MgYbGe(100) (No. 62), d_slab = 3.6 Å by DFT-r2SCAN -> surface energy σ 0.93 J m-2
Nb3Al2C (P4132), (001) surface, 3.5 Å film by DFT-r2SCAN -> mean NN distance 2.278 angstrom, extent of the slab's atomic coordinates along the surface normal 2.592 angstrom, shortest nearest-neighbor distance 2.044 angstrom
PdRb2H4 (No. 136) by DFT-PBEsol -> ΔE_f -0.31 eV atom⁻¹
CaRuCoAs2 (I-4m2), (100) surface, 7.9 Å film by DFT-HSE06 (remark: doubtful: it includes the strain energy of another functional's geometry) -> surface energy σ 1.37 J m-2
InSr2SbO6 (No. 12), N on the O site (3-fold site), site fraction 1/18 by DFT-HSE06 (remark: doubtful: it includes the strain energy of another functional's geometry) -> energy of substitution 5.16 eV
BiCdO3 (No. 146) by DFT-PBEsol -> K_0 112 GPa
Mg2GeO4 (No. 70), neutral Ge vacancy defect, 28-atom supercell by DFT-PBEsol -> total spin magnetic moment of the cell 4 μB, largest local magnetic moment (spin contribution) 0.865 μB
Ba2Zn2O2SeTe (P3m1), (11-20) surface, 10.5 Å film by DFT-r2SCAN -> ionisation energy 4.30 eV
2H-SiC (P63mc), Se substituting for C, 1 in 36 by DFT-PBEsol (remark: doubtful: the moment doesn't fit the electron count, so bands are partly filled on this k-mesh) -> computed max. energy gap near E_F 1.822 eV, computed electronic gap between occupied and empty levels 0.000 eV; vs experimental value: undoped SiC (2H, P63mc): band gap 3.3 eV (298 K, indirect, approximate)
GaSrSi(11-20) (No. 187), d_slab = 22.9 Å by r2SCAN+rVV10 -> computed energy gap 0.00 eV
RhNb (No. 51), Ni on the Rh site (site 2 of 2), site fraction 1/12 by PET-OMat-S (machine-learned potential) -> energy of substitution 0.52 eV
ζ′-SnAu5, Li on the Au site (next to 10 Au and 2 Sn), site fraction 1/20 by DFT-r2SCAN (remark: doubtful: the k-mesh, or the interpolation on it, may be too coarse) -> lattice constant a 5.112 angstrom, c-axis length 14.54 angstrom